Computed values

Within Hartree-Fock, Au<sub>2</sub>Ba<sub>4</sub>O<sub>4</sub>S<sub>4</sub>Sr [No. 71] (remark: doubtful: it includes the strain energy of another functional's geometry) is found to have an energy of mixing from Ba4SrAu2O8 and Ba4SrAu2S8 in the I4/mmm structure of 127.1 meV/atom.

Within r2SCAN meta-GGA, Au<sub>2</sub>Ba<sub>4</sub>O<sub>6</sub>S<sub>2</sub>Sr [No. 12] (remark: doubtful: the cell and its end members may not have kept one structure) is found to have an energy of mixing from Ba4SrAu2O8 and Ba4SrAu2S8 in the I4/mmm structure of 73.45 meV/atom.